{"formula": "Ti(hcp)/Mo(bcc) interface in the (0001)/(110) orientation", "case": "the lowest in energy of 3 small samples, listed from the bottom up, matched at 14:15 surface cells, strained by up to 0.7%, close-packed rows parallel, with about 25% of the atoms exchanged at random between the two interfacial planes", "xc": "r2SCAN meta-GGA", "remark": "the mixing is imposed, and needn't be stable", "minimum Ti–Mo separation between the underlying Ti and the overlying Mo [Å]": 2.54}